First-principles data

- Ga2Ag2Te3S (C2): r2SCAN+rVV10 r2SCAN-BTE κ_l ∥ a at 300 K 0.81 W/m·K, κ_lat,b (300 K, BTE, r2SCAN) 0.82 W/m·K, c-axis κ_lat at 300 K from first-principles Boltzmann transport (r²SCAN) 0.74 W/m·K, r2SCAN BTE mean free path Λ_50 at 50% thermal conductivity accumulation at 300 K 10.3 nm, Tr(κ_L)/3 of the isotopically pure material at 300 K (BTE, r2SCAN functional) 0.76 W/m·K, proportion of heat-carrying phonon scattering due to four-phonon interactions in an r2SCAN BTE calculation at 300 K 24.5 %
- MoHfSb4 (Cm): r2SCAN meta-GGA (remark: without scattering by electrons) r2SCAN-BTE κ_l ∥ a at 300 K 7.53 W/m·K, κ_lat,b (300 K, BTE, r2SCAN) 6.84 W/m·K, c-axis κ_lat at 300 K from first-principles Boltzmann transport (r²SCAN) 7.86 W/m·K, Tr(κ_L)/3 of the isotopically pure material at 300 K (BTE, r2SCAN functional) 7.48 W/m·K, phonon thermal conductivity κ_ph in the direction where it is highest, from the Boltzmann equation with r2SCAN at 300 K 7.88 W/m·K
- ferroelectric TaLiO3: r2SCAN meta-GGA r2SCAN-BTE κ_l ∥ a at 300 K 5.95 W/m·K, κ_lat,b (300 K, BTE, r2SCAN) 5.95 W/m·K, c-axis κ_lat at 300 K from first-principles Boltzmann transport (r²SCAN) 8.29 W/m·K, r2SCAN BTE mean free path Λ_50 at 50% thermal conductivity accumulation at 300 K 20.1 nm, Tr(κ_L)/3 of the isotopically pure material at 300 K (BTE, r2SCAN functional) 6.75 W/m·K, proportion of heat-carrying phonon scattering due to four-phonon interactions in an r2SCAN BTE calculation at 300 K 7.1 % [expt.: thermal conductivity 4.4 W/(m K) (298 K), thermal conductivity 4.2 W/(m K) (single crystal)]
- LuWN2 (Pnma): r2SCAN+rVV10 (remark: without scattering by electrons; metallic, and in good metals electrons carry most of the heat; the lattice part leaves out scattering by electrons, so may be too high) r2SCAN-BTE κ_l ∥ a at 300 K 22.21 W/m·K, κ_lat,b (300 K, BTE, r2SCAN) 35.35 W/m·K, c-axis κ_lat at 300 K from first-principles Boltzmann transport (r²SCAN) 21.10 W/m·K, Tr(κ_L)/3 of the isotopically pure material at 300 K (BTE, r2SCAN functional) 26.79 W/m·K, phonon thermal conductivity κ_ph in the direction where it is highest, from the Boltzmann equation with r2SCAN at 300 K 35.35 W/m·K
- As2OS2 (P-1): r2SCAN+rVV10 r2SCAN-BTE κ_l ∥ a at 300 K 1.60 W/m·K, κ_lat,b (300 K, BTE, r2SCAN) 3.10 W/m·K, c-axis κ_lat at 300 K from first-principles Boltzmann transport (r²SCAN) 1.49 W/m·K, r2SCAN BTE mean free path Λ_50 at 50% thermal conductivity accumulation at 300 K 23.1 nm, Tr(κ_L)/3 of the isotopically pure material at 300 K (BTE, r2SCAN functional) 2.03 W/m·K, proportion of heat-carrying phonon scattering due to four-phonon interactions in an r2SCAN BTE calculation at 300 K 8.0 %
- Sn2BeMgP4 (I-4): r2SCAN+rVV10 r2SCAN-BTE κ_l ∥ a at 300 K 20.58 W/m·K, κ_lat,b (300 K, BTE, r2SCAN) 20.58 W/m·K, c-axis κ_lat at 300 K from first-principles Boltzmann transport (r²SCAN) 19.61 W/m·K, r2SCAN BTE mean free path Λ_50 at 50% thermal conductivity accumulation at 300 K 271.4 nm, Tr(κ_L)/3 of the isotopically pure material at 300 K (BTE, r2SCAN functional) 21.96 W/m·K, proportion of heat-carrying phonon scattering due to four-phonon interactions in an r2SCAN BTE calculation at 300 K 6.5 %
- PtAgF6 (P-1): r2SCAN meta-GGA (remark: without scattering by spins) r2SCAN-BTE κ_l ∥ a at 300 K 1.62 W/m·K, κ_lat,b (300 K, BTE, r2SCAN) 1.76 W/m·K, c-axis κ_lat at 300 K from first-principles Boltzmann transport (r²SCAN) 1.94 W/m·K, Tr(κ_L)/3 of the isotopically pure material at 300 K (BTE, r2SCAN functional) 1.72 W/m·K, phonon thermal conductivity κ_ph in the direction where it is highest, from the Boltzmann equation with r2SCAN at 300 K 1.95 W/m·K
- Ti3La4O12 (R-3): r2SCAN meta-GGA r2SCAN-BTE κ_l ∥ a at 300 K 2.85 W/m·K, κ_lat,b (300 K, BTE, r2SCAN) 2.85 W/m·K, c-axis κ_lat at 300 K from first-principles Boltzmann transport (r²SCAN) 2.58 W/m·K, r2SCAN BTE mean free path Λ_50 at 50% thermal conductivity accumulation at 300 K 24.7 nm, Tr(κ_L)/3 of the isotopically pure material at 300 K (BTE, r2SCAN functional) 2.76 W/m·K, proportion of heat-carrying phonon scattering due to four-phonon interactions in an r2SCAN BTE calculation at 300 K 13.5 %
- Th2C2Te (C2/c): r2SCAN meta-GGA (remark: without scattering by electrons; metallic, and in good metals electrons carry most of the heat; the lattice part leaves out scattering by electrons, so may be too high) r2SCAN-BTE κ_l ∥ a at 300 K 4.80 W/m·K, κ_lat,b (300 K, BTE, r2SCAN) 5.92 W/m·K, c-axis κ_lat at 300 K from first-principles Boltzmann transport (r²SCAN) 5.91 W/m·K, Tr(κ_L)/3 of the isotopically pure material at 300 K (BTE, r2SCAN functional) 5.77 W/m·K, phonon thermal conductivity κ_ph in the direction where it is highest, from the Boltzmann equation with r2SCAN at 300 K 6.05 W/m·K
- Ga2Te3 (Cc): r2SCAN+rVV10 r2SCAN-BTE κ_l ∥ a at 300 K 3.53 W/m·K, κ_lat,b (300 K, BTE, r2SCAN) 2.60 W/m·K, c-axis κ_lat at 300 K from first-principles Boltzmann transport (r²SCAN) 3.71 W/m·K, r2SCAN BTE mean free path Λ_50 at 50% thermal conductivity accumulation at 300 K 67.1 nm, Tr(κ_L)/3 of the isotopically pure material at 300 K (BTE, r2SCAN functional) 3.30 W/m·K, proportion of heat-carrying phonon scattering due to four-phonon interactions in an r2SCAN BTE calculation at 300 K 11.3 % [expt.: Ga2Te3 (sphalerite, F-43m): thermal conductivity 1.4 W/(m K) (approximate); Ga2Te3 (α, F-43m): thermal conductivity 0.47 W/(m K) (300 K)]
- Ta3LaO9 (P21/m): r2SCAN meta-GGA r2SCAN-BTE κ_l ∥ a at 300 K 1.36 W/m·K, κ_lat,b (300 K, BTE, r2SCAN) 1.81 W/m·K, c-axis κ_lat at 300 K from first-principles Boltzmann transport (r²SCAN) 1.43 W/m·K, r2SCAN BTE mean free path Λ_50 at 50% thermal conductivity accumulation at 300 K 5.3 nm, Tr(κ_L)/3 of the isotopically pure material at 300 K (BTE, r2SCAN functional) 1.51 W/m·K, proportion of heat-carrying phonon scattering due to four-phonon interactions in an r2SCAN BTE calculation at 300 K 16.7 %
- Cd2Mg2Te3Se (C2): r2SCAN+rVV10 r2SCAN-BTE κ_l ∥ a at 300 K 3.90 W/m·K, κ_lat,b (300 K, BTE, r2SCAN) 4.14 W/m·K, c-axis κ_lat at 300 K from first-principles Boltzmann transport (r²SCAN) 3.86 W/m·K, r2SCAN BTE mean free path Λ_50 at 50% thermal conductivity accumulation at 300 K 132.3 nm, Tr(κ_L)/3 of the isotopically pure material at 300 K (BTE, r2SCAN functional) 4.09 W/m·K, proportion of heat-carrying phonon scattering due to four-phonon interactions in an r2SCAN BTE calculation at 300 K 19.1 %
- Cu2SiTe2S (Cmc21): r2SCAN meta-GGA r2SCAN-BTE κ_l ∥ a at 300 K 4.26 W/m·K, κ_lat,b (300 K, BTE, r2SCAN) 4.27 W/m·K, c-axis κ_lat at 300 K from first-principles Boltzmann transport (r²SCAN) 4.57 W/m·K, r2SCAN BTE mean free path Λ_50 at 50% thermal conductivity accumulation at 300 K 134.8 nm, Tr(κ_L)/3 of the isotopically pure material at 300 K (BTE, r2SCAN functional) 4.42 W/m·K, proportion of heat-carrying phonon scattering due to four-phonon interactions in an r2SCAN BTE calculation at 300 K 10.9 %
- CuHg2AlSe4 (I-4): r2SCAN+rVV10 r2SCAN-BTE κ_l ∥ a at 300 K 0.69 W/m·K, κ_lat,b (300 K, BTE, r2SCAN) 0.69 W/m·K, c-axis κ_lat at 300 K from first-principles Boltzmann transport (r²SCAN) 0.66 W/m·K, r2SCAN BTE mean free path Λ_50 at 50% thermal conductivity accumulation at 300 K 19.1 nm, Tr(κ_L)/3 of the isotopically pure material at 300 K (BTE, r2SCAN functional) 0.68 W/m·K, proportion of heat-carrying phonon scattering due to four-phonon interactions in an r2SCAN BTE calculation at 300 K 39.0 %
- LuTiTaO6 (P21/c): r2SCAN meta-GGA r2SCAN-BTE κ_l ∥ a at 300 K 4.31 W/m·K, κ_lat,b (300 K, BTE, r2SCAN) 2.94 W/m·K, c-axis κ_lat at 300 K from first-principles Boltzmann transport (r²SCAN) 2.58 W/m·K, r2SCAN BTE mean free path Λ_50 at 50% thermal conductivity accumulation at 300 K 26.1 nm, Tr(κ_L)/3 of the isotopically pure material at 300 K (BTE, r2SCAN functional) 3.28 W/m·K, proportion of heat-carrying phonon scattering due to four-phonon interactions in an r2SCAN BTE calculation at 300 K 7.3 %
- CdCu2GeTe2Se2 (Fmm2): r2SCAN+rVV10 (remark: without scattering by electrons) r2SCAN-BTE κ_l ∥ a at 300 K 3.99 W/m·K, κ_lat,b (300 K, BTE, r2SCAN) 3.77 W/m·K, c-axis κ_lat at 300 K from first-principles Boltzmann transport (r²SCAN) 3.07 W/m·K, Tr(κ_L)/3 of the isotopically pure material at 300 K (BTE, r2SCAN functional) 3.65 W/m·K, phonon thermal conductivity κ_ph in the direction where it is highest, from the Boltzmann equation with r2SCAN at 300 K 3.99 W/m·K